Comparing methods with experiment: density

monoclinic B2S3 (P21/c). Calculations give 1.84 g/cm³ with r2SCAN meta-GGA. In the lab it is 1.93 g/cm³ (monoclinic) and 1.95 g/cm³ (monoclinic, directly measured density).

Eu2GeS4 (P21/m). Calculations give 4.91 g/cm³ with r²SCAN+rVV10 and 4.91 g/cm³ with r2SCAN meta-GGA. Measurements give 4.8 g/cm³ (Sr2GeS4 type, X-ray density).

nisbite (NiSb2). Calculations give 7.92 g/cm³ with r2SCAN meta-GGA, 7.748 g/cm³ with DFT (PBE) and 8.103 g/cm³ with DFT (PBEsol). In the lab it is 7.984 g/cm³ (marcasite, 298 K) and 7.979 g/cm³ (marcasite, 298 K).

Al2W3O12 (Pbcn). Calculations give 5 g/cm³ with HSE06 hybrid DFT, 5.05 g/cm³ with r²SCAN+U and 5.06 g/cm³ with r2SCAN meta-GGA. Experiment gives 5080 kg/m³, or 5.08 g/cm³.

Ag2ZnSnS4 (I-4). Calculations give 4.77 g/cm³ with r2SCAN meta-GGA, 4.921 g/cm³ with DFT (PBEsol) and 4.71 g/cm³ with HSE06 hybrid DFT. In the lab it is 4.822 g/cm³ (pirquitasite, calculated from X-ray cell, X-ray diffraction).

IrSi3 (P63mc). Calculations give 7.66 g/cm³ with r2SCAN meta-GGA. In the lab it is 8.64 g/cm³ (hexagonal) and 8.48 g/cm³ (hexagonal, X-ray density).

K2PdP2 (Cmcm). Calculations give 3.06 g/cm³ with HSE06 hybrid DFT, 3.01 g/cm³ with DFT (PBE) and 3.1 g/cm³ with r2SCAN meta-GGA. In the lab it is 3.142 g/cm³ (K2PdAs2 type, X-ray).

FeSi-type OsSi (P213). Calculations give 13.46 g/cm³ with r2SCAN meta-GGA, 13.54 g/cm³ with DFT (PBEsol) and 13.62 g/cm³ with HSE06 hybrid DFT. In the lab it is 13.71 g/cm³ (FeSi type) and 13.704 g/cm³ (X-ray).